DFT results

Within GGA-PBE, Ga<sub>3</sub>InY<sub>2</sub>N<sub>6</sub> (space group P31m) is found to have a CBM effective mass of 0.17 m₀.
H<sub>2</sub>ZnSO<sub>5</sub> (space group P-1) ((100)-plane biaxial strain: -3.6%) was studied in GGA-PBEsol, where its CBM effective mass equals 0.48 m₀.
InScZnO4 (space group R3m) (-1% uniaxial strain along [11-20]) was studied in GGA-PBEsol, where its CBM effective mass equals 0.26 m₀.
A 2D sheet of WTe<sub>2</sub> (tungsten telluride) (-1.5% uniaxial strain along the shortest lattice vector) was studied in WC (remark: doubtful), where its CBM effective mass equals 0.45 m₀.